Calculated properties

Ag7AuCd2Sb (Cm)
functional: MACE-MPA-0 (machine-learned potential)
bulk modulus: 74 GPa